A C atom (in C4H8O; bonded to H, O and C, and to O of the surface) of reacted butanal (turned into C4H9O2 (with OH from the slab, on Si)) on (101) surface of α-cristobalite SiO2 with a single-silanol density of 4.9 nm⁻² (coverage 0.61 per nm²) was studied in r2SCAN on r2SCAN+rVV10 geometries (remark: other products may be lower), where its ground-state QTAIM charge of C equals 1.06 e, its q_Bader(C) with the core hole (hole charge included) equals -0.04 e and its change in adsorbate Bader electron population from the ground state to the core-hole state (overestimates electron transfer) equals 0.63.